We ran r2SCAN+U on layered LiCoO2 and found that its bulk modulus is 164 GPa. In experiments on it, the bulk modulus is 149 GPa.